amorphous HfO2 with 6.7 OH per nm², trimethylindium adsorbed on a full inhibitor layer of (dimethylamino)trimethylsilane (bound by SiMe3(NMe2) + H* → SiC3H9* + C2H7N; 2.5 per nm²), 1.19 nm² cell by r²SCAN+rVV10 (remark: not checked against measurements; one patch of a glass that a learned potential made) => molecular E$_{ads}$, negative for exothermic adsorption -0.76 eV
clean Ru(0001), reaction CoCp2 → C10H9Co* + H* (by C-H scission; CoCp2 = bis(cyclopentadienyl)cobalt) at a full inhibitor layer of aniline (bound by aniline → C6H6N* + ½ H2; 1.9 per nm²), in-plane cell area 1.57 nm² by r²SCAN+rVV10 => reacting C–H bond distance at the saddle point 1.41 Å, reacting H–Ru bond distance at the saddle point 1.68 Å, reacting C–Ru bond distance at the saddle point 2.09 Å
amorphous SiO2 with 4.1 OH per nm², reaction C8H11O2Si* + H2O → C8H12O3Si + H* at a full inhibitor layer of trimethoxy(phenyl)silane (bound by SiPh(OMe)3 + H* → SiC8H11O2* + CH4O; 2.1 per nm²), 1.45 nm² cell by r²SCAN+rVV10 (remark: one patch of a glass that a learned potential made; the slab has a lower form) => r(H–O) for the bond formed, product structure 0.97 Å
clean (100) surface of TiN, H2O adsorbed on a full inhibitor layer of butylphosphonic acid (bound by BuPO3H2 → PC4H10O3* + ½ H2; 5.6 per nm²), 1.78 nm² supercell, gas pressure 10 Pa by transition-state theory on rev-vdW-DF2//r²SCAN+rVV10 (remark: r2SCAN+rVV10 missed its lab check on layers' densities and losses; its electronic state is in doubt) => log10 of the equilibrium fractional coverage by the intact molecule at 250 °C, ignoring reactions -8.4
bare W(110), reaction C3H7O* → C3H7* + O* at a full inhibitor layer of isopropanol (bound by iPrOH → C3H7O* + ½ H2; 4.0 per nm²), 1.48 nm² cell by r²SCAN+rVV10 (remark: an unconfirmed saddle; its electronic state is in doubt) => lower bound for the imaginary normal-mode frequency of the first-order saddle point 214 cm-1
clean Cu(111), reaction Ru(EtCp)2 → Ru(EtCp)* + EtCp* (Ru(EtCp)2 = bis(ethylcyclopentadienyl)ruthenium) at a full inhibitor layer of 1,2-ethanedithiol (bound by ethanedithiol → C2H5S2* + ½ H2; 6.1 per nm²), 1.48 nm² supercell, gas pressure 10 Pa by transition-state theory on r²SCAN+rVV10 (remark: not checked against measurements; a surface atom is drawn up, over an unknown barrier; from a constrained structure, not a true saddle; with estimated vibrations) => log10 of the prefactor of the reaction from the adsorbed state in s⁻¹ at 250 °C 13.9, log10 of the forward rate constant from the adsorbed state (s⁻¹) at 250 °C -17.1